DFT results

* CdIn₂Mg₂O₈Si [Cm]: SevenNet-0 (machine-learned potential) (remark: doubtful: the cell and its end members may not have kept one structure) enthalpy of mixing ΔH_mix from the Cm end members Cd₃In₂SiO₈ and Mg₃In₂SiO₈ 7.251 meV atom⁻¹